DFT results

With MACE-MPA-0 (machine-learned potential), we obtain for neutral rhodium on the hafnium site (Rh_Hf) in SnNiRhHf (space group F-43m) (32-atom supercell, elemental reference states) a formation enthalpy of 1.64 eV. Calculations on a neutral gallium vacancy (V_Ga) (site 1 of 4) in Ga4In3Sb7 (space group P1) (28-atom supercell, elemental reference states) with SevenNet-l3i5 (machine-learned potential) yield a formation enthalpy of 0.97 eV. Calculations on a neutral oxygen vacancy (V_O) (2-fold site) in TiPbO3 (space group P21/m) (30-atom supercell, elemental reference states) with HSE06 yield a formation enthalpy of 4.53 eV. With optB88-vdW, we obtain for a neutral oxygen vacancy (V_O) (site 5 of 10) in NbSeO5 (space group P1) (28-atom supercell, elemental reference states) (remark: doubtful: it includes the strain energy of another functional's geometry) a formation enthalpy of 0.35 eV. With HSE06, we obtain for neutral lanthanum on the indium site (La_In) in InLaF6 (space group Fm-3m) (32-atom supercell, elemental reference states) (remark: doubtful: it includes the strain energy of another functional's geometry) a formation enthalpy of -5.05 eV. Calculations on a neutral silicon vacancy (V_Si) (next to 3 Ni, 6 Si and 1 Ti) in Ni2CoTi2Si10 (space group R-3m) (45-atom supercell, elemental reference states) with PET-OMat-S (machine-learned potential) yield a formation enthalpy of 1.60 eV. With PET-OMat-S (machine-learned potential), we obtain for a neutral platinum vacancy (V_Pt) in PtRhScMg (space group F-43m) (32-atom supercell, elemental reference states) a formation enthalpy of 2.54 eV. Calculations on a neutral Zr vacancy (16-fold site) in Zr4ZnO2 (space group P21/m) (28-atom cell, from the pure elements) with SG4 (remark: doubtful: it includes the strain energy of another functional's geometry) yield a formation enthalpy of 2.53 eV. With r²SCAN+rVV10, we obtain for neutral iron on the hafnium site (Fe_Hf) (next to 12 Fe, 3 Hf and 1 Zr) in Fe8TaZrHf2 (space group P3m1) (36-atom supercell, elemental reference states) a formation enthalpy of 0.86 eV. Calculations on a neutral sulfur vacancy (V_S) (site 2 of 4) in W2TaS4Se2 (space group Cm) (27-atom supercell, elemental reference states) with BEEF-vdW (remark: doubtful: it includes the strain energy of another functional's geometry) yield a formation enthalpy of 2.95 eV. Calculations on a neutral yttrium vacancy (V_Y) in Sc2Y2CSb2 (space group I4/mmm) (35-atom supercell, elemental reference states) with PBEsol yield a formation enthalpy of 2.28 eV. Calculations on a neutral potassium vacancy (V_K) (site 2 of 2) in SnK2TeO6 (space group R3) (40-atom supercell, elemental reference states) with PET-OMat-S (machine-learned potential) yield a formation enthalpy of 3.59 eV. With r²SCAN+rVV10, we obtain for a neutral Se-on-Mo antisite (next to 1 S and 5 Se) in W2Mo3S5Se5 (space group Cm) (30-atom cell, from the pure elements) a formation enthalpy of 5.73 eV. With SevenNet-0 (machine-learned potential), we obtain for a neutral carbon vacancy (V_C) in Ti6CN (space group P-31c) (48-atom supercell, elemental reference states) a formation enthalpy of 2.19 eV. With r²SCAN+rVV10, we obtain for a neutral S vacancy (next to 3 Ta) in HfTaS2Te2 (space group P3m1) (24-atom cell, from the pure elements) a formation enthalpy of 3.05 eV. With PET-MAD-S 1.6 (machine-learned potential), we obtain for neutral zinc on the hafnium site (Zn_Hf) in ZnPd5Hf (space group P4/mmm) (28-atom supercell, elemental reference states) a formation enthalpy of 2.40 eV. Calculations on neutral nickel on the titanium site (Ni_Ti) in NiMoTiHf (space group F-43m) (32-atom supercell, elemental reference states) with r2SCAN yield a formation enthalpy of 1.65 eV. Calculations on neutral fluorine at an interstitial site (F_i) in SnZnO3 (space group R32) (40-atom supercell, elemental reference states) with HSE06 (remark: doubtful: it includes the strain energy of another functional's geometry) yield a formation enthalpy of 2.07 eV. Calculations on a neutral aluminum vacancy (V_Al) (next to 6 Al, 3 Co, 3 Ir and 2 Pt) in Al5PtCo2Ir2 (space group C2/m) (30-atom supercell, elemental reference states) with BLYP (remark: doubtful: it includes the strain energy of another functional's geometry) yield a formation enthalpy of 1.55 eV. With r2SCAN, we obtain for neutral lithium at an interstitial site (Li_i) in RbAsO2 (space group Pbcm) (32-atom supercell, elemental reference states) a formation enthalpy of 1.07 eV. Calculations on the neutral platinum self-interstitial (Pt_i) in PtHfSr2O6 (space group C2/m) (30-atom supercell, elemental reference states) with r²SCAN+D3(BJ) yield a formation enthalpy of 5.84 eV. With HSE06, we obtain for a neutral Ni-on-Co antisite (next to 4 B, 3 Co, 5 Fe and 3 Ni) in Fe3Co4NiB4 (space group Cmm2) (36-atom cell, from the pure elements) (remark: doubtful: it includes the strain energy of another functional's geometry) a formation enthalpy of -0.06 eV. Calculations on neutral germanium on the titanium site (Ge_Ti) in TiHfGe (space group P4/nmm) (24-atom supercell, elemental reference states) with PBEsol yield a formation enthalpy of 0.32 eV. With PBEsol, we obtain for neutral silver on the zinc site (Ag_Zn) (site 3 of 3) in Ga3Zn4AgSr2 (space group P-4m2) (30-atom supercell, elemental reference states) a formation enthalpy of 0.15 eV. Calculations on neutral strontium on the barium site (Sr_Ba) in Au2SrBa4O8 (space group I4/mmm) (30-atom supercell, elemental reference states) with r2SCAN yield a formation enthalpy of -0.23 eV. Calculations on a neutral Ni vacancy (next to 5 Cu and 3 Ni) in Sc2Ni5Cu5 (space group Pmmm) (24-atom cell, from the pure elements) with HSE06 (remark: doubtful: it includes the strain energy of another functional's geometry) yield a formation enthalpy of 0.95 eV. With MACE-MPA-0 (machine-learned potential), we obtain for neutral cobalt on the silicon site (Co_Si) in Co4SiGe (space group Pmc21) (24-atom supercell, elemental reference states) a formation enthalpy of 2.04 eV. With HSE06, we obtain for a neutral Bi vacancy in Ca2AgBiSe4 (space group P2/m) (32-atom cell, from the pure elements) (remark: doubtful: it includes the strain energy of another functional's geometry) a formation enthalpy of 3.96 eV. With MACE-MPA-0 (machine-learned potential), we obtain for a neutral lanthanum vacancy (V_La) (14-fold site) in La4Mg3 (space group Cmmm) (28-atom host supercell, Mg-rich regime) a formation enthalpy of 1.27 eV. With PBEsol, we obtain for neutral indium on the antimony site (In_Sb) in In2Au4Sb (space group P21/m) (28-atom supercell, elemental reference states) a formation enthalpy of -0.21 eV. Calculations on a neutral selenium vacancy (V_Se) (site 2 of 3) in Mo2Ta2S5Se3 (space group P3m1) (48-atom supercell, elemental reference states) with r²SCAN+SOC (remark: doubtful: it includes the strain energy of another functional's geometry) yield a formation enthalpy of 3.02 eV. With SevenNet-0 (machine-learned potential), we obtain for neutral oxygen at an interstitial site (O_i) in Zn2HgSSe2 (space group Pm) (24-atom supercell, elemental reference states) a formation enthalpy of 0.20 eV.